Computed values

1. Sc3Mg2Ag4 (space group P-3m1): r2SCAN formation energy -0.20 eV/atom
2. C14H20CoN18S2 (space group P-1): r²SCAN+rVV10 field gradient Vzz (Co) -14.2 ×10²¹ V/m², field gradient's asymmetry (Co) 0.61, quadrupole coupling size (Co) 144 MHz, highest NQR line (Co) 29.7 MHz, field gradient Vzz (S) 20.4 ×10²¹ V/m², field gradient's asymmetry (S) 0.11